Computed values

r2SCAN meta-GGA gives monoclinic BaIn2As2 (P2/m) (temperature: 600, carriers: electrons, doping: 19) a thermoelectric power factor (PF) anisotropy ratio, best/worst axis, with electron doping optimised for the best axis (AMSET, T = 600 K) of 4.3, a maximum figure of merit zT under electron doping at 600 K using an assumed lattice thermal conductivity of 0.27, a conduction-band deformation potential of 3.2 eV, an electronic dielectric constant supplied to AMSET of 12.1 and a static relative permittivity supplied to AMSET of 19.7. r2SCAN meta-GGA gives trigonal Sr2Bi2Te5 (P-3m1) (temperature: 600, carriers: electrons, doping: 19) a thermoelectric power factor (PF) anisotropy ratio, best/worst axis, with electron doping optimised for the best axis (AMSET, T = 600 K) of 5.8, a maximum figure of merit zT under electron doping at 600 K using an assumed lattice thermal conductivity of 0.11, a conduction-band deformation potential of 3.2 eV and an electronic dielectric constant supplied to AMSET of 11.8. r2SCAN meta-GGA predicts that orthorhombic Cu2ZnGeTe2S2 (Pmn21) (temperature: 600, carriers: electrons, doping: 19) has a thermoelectric power factor (PF) anisotropy ratio, best/worst axis, with electron doping optimised for the best axis (AMSET, T = 600 K) of 8.0, a maximum figure of merit zT under electron doping at 600 K using an assumed lattice thermal conductivity of 0.70, a conduction-band deformation potential of 3.6 eV, an electronic dielectric constant supplied to AMSET of 9.9, a static relative permittivity supplied to AMSET of 12.0 and an effective polar-optical-phonon (POP) energy of 28 meV.